formula & space group & system & functional & result \\
\hline
Ge$_3$Sb$_2$As$_2$Te$_3$ & P1 & - & vdW-DF3-opt2 & volume 26.9 Å³ per atom \\
TlCrS$_2$ & R-3m & - & HSE06 hybrid DFT & calculated least direct gap 1.69 eV \\
RuVO$_5$ & C2/c & transition: Néel & r2SCAN linear response & Curie-Weiss temperature by linear response -572 K \\
Lu$_3$InSe$_6$ & Pm & - & r2SCAN+rVV10 & density 7.61 g/cm³; cohesive energy 4.95 eV/atom \\